Calculated properties

Q: What does HSE06 give for Cd4SSe2Te in Amm2 (at 2 GPa)?
A: The computed lowest direct bandgap is 1.126 eV.

Q: What does r2SCAN+rVV10 give for Ni<sub>5</sub>GaSe<sub>2</sub> (nickel gallium selenide) in #139 (-3% equibiaxial strain in (001))?
A: The N(E) within ~0.2 eV of E<sub>F</sub> is 0.451 states/eV per atom, the energy difference ΔE with respect to the unstrained lattice is 17.80 meV per atom and the average in-plane normal stress (+ tensile, − compressive) is -7.097 GPa.

Task: estimate the PBEsol result for intermetallic RuCo<sub>2</sub>Ni in #8 (pressurized to 4 GPa).
Answer: maximum first-shell bond length around ruthenium 2.529 Å and ΔV/V<sub>0</sub> -1.614 %

Task: estimate the HSE06 result for Ge2ZrTiO6 in Pm.
Answer: V/N 13.3 Å³/atom

Task: estimate the WC result for HfNi<sub>3</sub>Si<sub>4</sub> (hafnium nickel silicide) in #6 (-3% equibiaxial strain in (010)).
Answer: N(E) within ~0.2 eV of E<sub>F</sub> 0.438 states/eV per atom

Task: estimate the BEEF-vdW result for intermetallic Nb<sub>16</sub>CuPt in #65.
Answer: computed bandgap energy 0.00 eV

Q: What does HSE06+D3(BJ) give for Nb2Sn3S10 in C2/m (+3% shear strain between [010] and [100])?
A: The computed lowest direct bandgap is 0.863 eV.

Task: estimate the PBEsol result for HfPd<sub>3</sub>Te<sub>2</sub>Se<sub>6</sub> in #1 (cell parameters taken from PtPd<sub>3</sub>Te<sub>2</sub>Se<sub>6</sub>).
Answer: N(E) within ~0.4 eV of E<sub>F</sub> 0.387 states/eV per atom